Ir2PtRh9 (P4/mmm); r2SCAN meta-GGA; elastic constant C11 468 GPa; elastic constant C12 213 GPa; elastic constant C13 212 GPa; elastic constant C33 466 GPa; elastic constant C44 195 GPa; elastic constant C66 201 GPa
Al2Cu2FeHf2Pd (P-4m2); r2SCAN meta-GGA; nearest-neighbour Cu–Al distance 2.65 angstrom; nearest-neighbour Fe–Al distance 2.65 angstrom; nearest-neighbour Hf–Cu distance 2.67 angstrom; nearest-neighbour Hf–Fe distance 2.67 angstrom; nearest-neighbour Hf–Pd distance 2.71 angstrom
AuZn3 (Pmmn); r2SCAN meta-GGA; mean Bader charge on gold atoms -0.93 e; mean Bader charge on zinc atoms 0.31 e
CuIr3Rh2 (C2/c); r2SCAN meta-GGA; principal EFG component V_zz at the Rh site 1.64 ×10²¹ V/m²; EFG asymmetry parameter η at the Rh site 0.53; principal EFG component V_zz at the Cu site 1.24 ×10²¹ V/m²; EFG asymmetry parameter η at the Cu site 0.45; absolute value of the nuclear quadrupole coupling constant of copper 6.61 MHz; highest Cu NQR frequency 3.41 MHz
BrF2Rb (R-3m); r2SCAN meta-GGA; electron density-of-states effective mass 1.3 m0; effective density of states for electrons at T = 300 K 3.6e+19 cm^-3; energy separation to the next conduction band 2.83 eV; m_h* 5.8 m0; hole DOS effective mass 8.2 m0; effective density of states at the valence band edge at 300 K 5.9e+20 cm^-3
MnNi2InN (P4/mmm); r2SCAN meta-GGA; ρ × λ (worst axis) 16.9 ×10⁻¹⁶ Ω m²
AgBaCuSb2 (P4/nmm); r²SCAN+rVV10; Fermi-level density of states g(E_F) in the presence of SOC 0.34 per eV per atom
Fe3Hf4Mn (P4/mmm); r2SCAN meta-GGA; Fermi-level density of states g(E_F) in the presence of SOC 0.57 per eV per atom; cohesive energy with SOC 5.25 eV/atom
BGa2Ni6 (Fm-3m); r2SCAN meta-GGA; plasma frequency ω_p 3.62 eV; RMS Fermi velocity 3.07 ×10⁵ m/s; figure of merit ρ_0λ 13.3 ×10⁻¹⁶ Ω m²
F8H2PdRb (P-1); r2SCAN meta-GGA; mean-field estimate of the ordering temperature 25 K; paramagnetic Curie temperature θ_p 25 K; spin-wave bandwidth 34 meV
Ba4Mn3O12Zr (R-3m); r²SCAN+U; elastic constant C11 241 GPa; elastic constant C12 78.0 GPa; elastic constant C13 71.6 GPa; elastic constant C33 283 GPa; elastic constant C44 45.1 GPa; elastic constant C14 -0.3 GPa
HgMnO6Te (P312); r²SCAN+U; cell volume per atom 12.3 A^3/atom